According to HSE, bismuth chromite [R3m] has a calculated E<sub>g</sub> (direct) of 3.37 eV and a calculated electronic band gap E<sub>g</sub> with SOC included of 3.00 eV. Measurements on BiCrO3 (C2/c) find a band gap of 2.7 eV (approximate value). According to HSE, CsPbMoF6 [Imma] has a calculated E<sub>g</sub> (direct) of 3.36 eV. At the HSE level, AgIn2F7 [R-3m] shows a calculated E<sub>g</sub> (direct) of 2.72 eV, a calculated electronic band gap E<sub>g</sub> with SOC included of 2.60 eV and a calculated spin-orbit-corrected direct band-gap energy of 2.60 eV. According to HSE, Cl<sub>3</sub>Cs<sub>2</sub>FPb [Immm] has a calculated E<sub>g</sub> (direct) of 3.72 eV, a calculated electronic band gap E<sub>g</sub> with SOC included of 2.88 eV and a calculated spin-orbit-corrected direct band-gap energy of 2.88 eV. At the HSE level, Br<sub>6</sub>Na<sub>3</sub>Tm [C2] (remark: 4f levels left out) shows a calculated E<sub>g</sub> (direct) of 5.86 eV. According to r²SCAN, RbGaPH [P3m1] has a calculated E<sub>g</sub> (direct) of 2.09 eV. According to HSE, AlO<sub>6</sub>VW [P-31c] has a calculated E<sub>g</sub> (direct) of 2.60 eV and a calculated electronic band gap E<sub>g</sub> with SOC included of 2.55 eV. At the HSE level, CsInK<sub>2</sub>P<sub>2</sub> [Ibam] shows a calculated E<sub>g</sub> (direct) of 1.40 eV and a calculated electronic band gap E<sub>g</sub> with SOC included of 1.41 eV.